First-principles data

At the HSE06 hybrid DFT level, Sm3RbF10(100) in Fm-3m (Sm-terminated, with half a plane of Rb and 4 F beneath, from the bulk band edges) (remark: 4f levels left out) shows an electron affinity of -0.01 eV.
At the r2SCAN meta-GGA level, Al2PbO4(010) in Ama2 (Pb-terminated, with 2 O beneath, from the bulk band edges) shows an electron affinity of 1.72 eV.
According to HSE06 hybrid DFT, the (110) surface of C28H26Mn2N4O10 in P-1 (ending in H over MnCH, from the bulk band edges) has an electron affinity of 3.59 eV.
According to HSE06 hybrid DFT, the (011) surface of C18H12CuKN2O2 in P-1 (ending in H (out of COH) over H (out of CH2), C (out of CuC2NH), CH (out of C4H), C (out of CH2), N, 2 H (out of CH2), 3 C (out of C4H), CuCNH (out of CuC2NH), CH (out of CH2), C, 2 C, CO (out of COH) and C2H, from the bulk band edges) has an electron affinity of 2.00 eV.
According to HSE06 hybrid DFT, cubic perovskite SrCsF3(210) (terminated by half a plane of CsF, with SrF2 beneath, from the bulk band edges) has an electron affinity of -0.46 eV.
At the HSE06 hybrid DFT level, Hf2MgO5(110) in Cmcm (terminated by 2 O, with O beneath, from the bulk band edges) shows an electron affinity of 1.30 eV.
According to r2SCAN meta-GGA, the (010) surface plane of wittichenite (Cu3BiS3) (CuS-terminated, with Cu beneath, from the bulk band edges) has an electron affinity of 4.24 eV.
According to r2SCAN+U, wolframite-type MoNiO4(111) in P2/c (O-terminated, with O and O beneath, from the bulk band edges) has an electron affinity of 5.37 eV.